Computed values

r2SCAN+SOC gives the (101) La3 N6 V2 surface (#139) (film thickness 3.8 Å) (remark: doubtful: it includes the strain energy of another functional's geometry) a surface energy σ of 1.2 J/m².
HSE06 predicts that the (110) Au1 Bi1 Se3 Sr1 surface (#11) (film thickness 10.8 Å) (remark: doubtful: it includes the strain energy of another functional's geometry) has a surface energy σ of 0.5 J/m².
PET-MAD-S 1.6 (machine-learned potential) gives the (010) Pt1 Sc2 Sn1 surface (#11) (film thickness 8.8 Å) a surface energy σ of 1.4 J/m².
BEEF-vdW predicts that the (110) Fe3 Pd2 Pt1 surface (#47) (film thickness 4.3 Å) (remark: doubtful: it includes the strain energy of another functional's geometry) has a surface energy σ of 1.6 J/m².
Stillinger-Weber (force field) gives the (010) surface of Zn5SeTe4 (Cm) (8.5 Å film) a surface energy σ of 0.7 J/m².
PBEsol predicts that the (010) Pt6 Zn5 Zr1 surface (#65) (film thickness 12.0 Å) has a surface energy σ of 1.9 J/m².
r2SCAN predicts that the (010) As4 Ga1 In4 Sb1 surface (#8) (film thickness 4.3 Å) has a surface energy σ of 0.4 J/m².
MACE-MPA-0 (machine-learned potential) gives the (010) surface of Ga2AlB2As5 (Cm) (5.6 Å film) a surface energy σ of 0.5 J/m².
HSE06 gives the (010) Ge4 S2 Se1 Te1 surface (#11) (film thickness 3.9 Å) (remark: doubtful: it includes the strain energy of another functional's geometry) a surface energy σ of 0.1 J/m².
r2SCAN+SOC gives the (001) Br1 I2 La1 surface (#11) (film thickness 22.5 Å) (remark: doubtful: it includes the strain energy of another functional's geometry) a surface energy σ of 0.1 J/m².
PBEsol predicts that the (010) As1 Sm1 Te1 surface (#62) (film thickness 8.1 Å) has a surface energy σ of 0.8 J/m².
MS1 gives the (100) Hg2 Mg3 Se5 surface (#119) (film thickness 8.5 Å) (remark: doubtful: it includes the strain energy of another functional's geometry) a surface energy σ of 0.3 J/m².